First-principles data

magnesium chloride (MgCl2) (R-3m) by r²SCAN+rVV10 => exfoliation energy normalised by in-plane area 11.2 meV/Å², layer exfoliation energy (ΔE_exf) 42 meV/atom, IE (monolayer) 8.64 eV, monolayer electron affinity 1.62 eV, geometric thickness of one layer (without vdW radii) 2.74 angstrom
CaFeOSe(110) (Cmc21), O termination above Fe, from the bulk band edges by HSE06 hybrid DFT => ionisation energy 5.67 eV
Mg2NF (I41/amd), Al on Mg's site by r²SCAN with HSE06 band edges => E(+/0) - E_VBM 3.56 eV, donor ionization energy (+/0) 0.04 eV
wurtzite GaN (P63mc), Sc on Ga's site next to a vacancy of N by r2SCAN meta-GGA => lowest total energy found for defects 3.23 Å apart minus that of the nearest pair in the +3 charge state -0.28 eV, lowest total energy found for defects 3.73 Å apart minus that of the nearest pair in the +3 charge state -0.22 eV, lowest total energy found for defects 3.74 Å apart minus that of the nearest pair in the +3 charge state -0.11 eV, lowest total energy found for defects 4.54 Å apart minus that of the nearest pair in the +3 charge state -0.06 eV
C20H28N8Na2NiO6(012) (P-1), H (out of 3 H) termination above NH (out of CNH), C (out of C2NH2), CH, CNH2 (out of C2NH2), OH, C (out of CNH), C2O, 2 H (out of 3 H) and Na, from the bulk band edges by HSE06 hybrid DFT => ionisation energy 6.69 eV
F6MoSc(110) (Fm-3m), a half layer of F termination above ScMoF2 by r²SCAN+U => local moment on the molybdenum atoms nearest the surface 1.52 Bohr magnetons
diamond cubic silicon, S–Cl complex (S_Si–Cl_i) by HSE06 hybrid DFT (remark: the host may rearrange around S_Si–Cl_i(-1); at or just beyond a band edge in HSE06) => acceptor ionization energy (0/-) 1.17 eV, E_CBM - E(0/-) -0.03 eV
C9H8MnO6(001) (P21), 2 H (out of C2H3) termination above 2 C (out of C2H), CH, C, H (out of C2H), C2H (out of C2H3) and CHO, from the bulk band edges by HSE06 hybrid DFT => EA 1.41 eV